First-principles data

Li2NH (space group Cmcm)
functional: r²SCAN+rVV10
formation energy: -0.60 eV/atom
experimental value: Li2NH (cubic): formation enthalpy = -221 kJ/mol (298 K)

half-Heusler LuPdBi (space group F-43m)
functional: HSE06
calculated energy band gap: 0.00 eV

Sn2CsBr5 (space group I4/mcm)
functional: r²SCAN+rVV10
mass density: 4.73 g/cc
energy relative to competing phases: -21 meV/atom
cohesion energy: 3.07 eV/atom

Pt (substrate)/Co2/Pd1 (cap) strained by −2.5%
functional: spin-polarised PBEsol
WF: 5.00 eV
ideal work of separation of the cap layer: 4.68 J/m2

BiInAu3 (space group Cc), (001) face
functional: r²SCAN+rVV10
surface energy σ: 0.74 J/m2

RuB2S3 (space group P6_322), (11-21) face
functional: r2SCAN
surface energy σ: 0.85 J/m2

CdSrClF3 (space group P4/nmm)
functional: r²SCAN+rVV10
atomic volume: 15.9 A^3/atom

cadmium-doped CuInSe2 with a dopant concentration of 10^16 cm⁻³, grown at 900 °C with anion and copper shares of 1 and 1 respectively
functional: VASP (PBEsol with hybrid band edges)
log10 hole carrier concentration (cm-3): 17.76
log₁₀ of the concentration of compensating charges in cm⁻³: 20.78
dopant chemical potential relative to saturation: -1.39 eV

In2La5KN2 (space group Pmma)
functional: PBE
calculated energy band gap: 0.00 eV

VNbCs2O6 (space group P2_1/m), (001) face
functional: r²SCAN+rVV10
valence band maximum below the vacuum level: 6.15 eV

CaSeO4 (space group I4_1/a)
functional: r²SCAN+rVV10
formation energy: -1.88 eV/atom
experimental value: CaSeO4 (phase not stated): formation enthalpy = -1120 kJ/mol

MgV2B5 (space group R-3m)
functional: r2SCAN
formation energy: -0.59 eV/atom

PtCaSr (space group F-43m)
functional: r²SCAN+rVV10
formation energy: -0.69 eV/atom

Sn2ThO4 (space group I4/mmm)
functional: DD-r²SCANH with spin-orbit coupling
DD-r2SCANH minimum direct gap minus fundamental gap: 0.16 eV

Ge, doped with 10^19.8 cm⁻³ Ga, grown at 575 °C
functional: VASP (PBEsol with hybrid band edges)
remark: an upper limit
log₁₀ of the concentration of compensating charges in cm⁻³: 12

Ag(100) surface at 260 K under an incident Ag flux of 0.02 ML/s
functional: PBE
diffusion barrier on the terrace: 0.434 eV
step-down diffusion barrier: 0.500 eV

CuZn2Te3 (space group Cmc21)
functional: PBE
magnetic moment: 0.00 μ_B/atom

ZnCuLaAs2 (space group P3m1), (11-20) face
functional: r2SCAN
surface energy σ: 0.78 J/m2

AlGaCu2Se4 (space group I-4)
functional: HSE06
calculated minimum direct band gap: 1.83 eV

AlTbCl6 (space group R-3)
functional: r²SCAN+rVV10
mass density: 3.51 g/cc
energy relative to competing phases: 77 meV/atom

H in Cu with 8 ppm Sc at 160 °C
functional: VASP (PBEsol)
migration barrier: 0.410 eV
trap binding energy (E_B): 0.0670 eV
log₁₀ of the effective diffusivity D_eff in m²/s: -11.09
base-10 logarithm of the permeability coefficient in mol/(m s Pa^½): -14.62

Ir3HfB4 (space group P6_3/m)
functional: r2SCAN
magnetic moment: 0.00 μ_B/atom

PtCaH4 (space group C2/c)
functional: HSE06
calculated minimum direct band gap: 3.14 eV

Be3Cr (space group Pm-3m)
functional: PBE
formation energy: -0.12 eV/atom